Calculated properties

When a P–H defect pair (P_Si–H_i) in zircon-type hafnium silicate (charge 0, atom: O with 1 P at 1.63 Å and 2 Hf at 2.12 to 2.17 Å, 1.6 Å from the defect) is calculated with r2SCAN ΔSCF (remark: such values missed their lab check), the ΔE_B(O 1s) relative to the perfect crystal is 0.13 eV, the O 1s BE shift due to initial-state effects, relative to the perfect lattice is 0.36 eV and the final-state relaxation contribution to the O 1s BE shift from the perfect-lattice value is -0.23 eV.
When an O atom (neighbours In at 2.02 Å (which has 5 O), In at 2.03 Å (6 O), Zn at 2.09 Å (5 O); 3.99 Å from the defect) at an O vacancy (charge +2; the missing O was bonded to 4 In; nearest metals In at 2.0 Å, In at 2.6 Å, In at 2.6 Å, In at 2.7 Å and In at 3.6 Å) in In-Ga-Zn oxide (amorphous, 4:1:1 metal atomic ratio) is calculated with LAK ΔSCF on r2SCAN geometries (remark: not checked against measurements; a learned potential made the glass; includes a lasting rearrangement of the glass; without the cell's charged background, about 0.2 eV higher per unit of positive charge), the XPS chemical shift ΔE_b of the O 1s level relative to its mean in the defect-free film is -0.76 eV.
We ran PBEsol ΔSCF on r2SCAN+rVV10 geometries on an O atom (bonded to C and Si) of intact adsorbed Si(OEt)4 on clean TiN(100) slab (surface coverage 0.86 nm⁻²) (remark: not checked against measurements; the hole is probably overscreened in this small cell) and found that its core-level O 1s binding-energy shift (relative to O bonded to C and Si in gaseous Si(OEt)4, after adding the adsorbate-free surface's work function) is -1.69 eV.
When the O atom (of those within 4 Å) whose 1s level changes most at an O vacancy holding two H (charge 0) in In-Ga-Zn oxide (amorphous, 1:4:1 metal atomic ratio) is calculated with LAK ΔSCF on r2SCAN geometries (remark: not checked against measurements; a learned potential made the glass; some sites include a lasting rearrangement of the glass), the mean O 1s binding energy of 8 sites minus that of all O atoms in the defect-free film is 0.12 eV, the lowest O 1s core-level shift among 8 sites, relative to the mean O 1s binding energy of the defect-free film is -0.72 eV, the XPS binding-energy shift of O 1s from the oxygen average in the defect-free film (highest value among 8 sites) is 0.88 eV and the 1σ spread of the O 1s core-level binding-energy shift over 8 sites is 0.56 eV.
When an O atom (bonded to C and Si of the surface) of adsorbed atomic O on hydrogen-terminated 4H-SiC(000-1) with a single C–H bond on every outermost C atom (surface coverage 1.02 nm⁻²) is calculated with PBEsol ΔSCF on r2SCAN+rVV10 geometries (remark: not checked against measurements; at best metastable, as a reacted form is lower; a bond of the surface opens), the O 1s binding energy shift relative to O bonded to 2 H in gas-phase H2O is -5.13 eV.
When an O atom (neighbours In at 2.16 Å (which has 5 O), In at 2.18 Å (4 O), In at 2.27 Å (5 O), In at 2.30 Å (6 O); 2.48 Å from the defect) at an O vacancy holding one H (charge +1; as H on metal; the missing O was bonded to 2 In and 1 Ga; nearest metals In at 1.9 Å, Ga at 2.0 Å, In at 2.5 Å, In at 3.4 Å and In at 3.4 Å) in a-In-Ga-O (cation ratio In:Ga = 2:1) is calculated with LAK ΔSCF on r2SCAN geometries (remark: not checked against measurements; a learned potential made the glass; without the cell's charged background, about 0.2 eV higher per unit of positive charge), the XPS chemical shift ΔE_b of the O 1s level relative to its mean in the defect-free film is 0.30 eV.
When Ge on La's site next to N on O's site in hexagonal La2O3 (space group P-3m1) (charge 0, on the O site with 4 La at 2.37 to 2.45 Å, atom: O with 1 Ge at 1.81 Å and 3 La at 2.57 to 2.71 Å, 1.8 Å from the defect) is calculated with HSE06 ΔSCF on r2SCAN geometries (remark: such values missed their lab check), the O 1s core-level shift relative to the same site in the perfect crystal is 0.86 eV and the O 1s binding energy minus its site-averaged value in the defect-free lattice is 0.99 eV.
When an Al–Ca defect pair (Al_Hf–Ca_Hf) in baddeleyite-type hafnium oxide (charge -3, atom: O with 1 Al at 1.82 Å, 1 Hf at 2.01 Å and 1 Ca at 2.31 Å, 1.8 Å from the defect) is calculated with PBEsol ΔSCF on r2SCAN geometries (remark: such values missed their lab check), the O 1s core-level shift relative to the same site in the perfect crystal is -1.39 eV and the O 1s binding energy minus its site-averaged value in the defect-free lattice is -1.63 eV.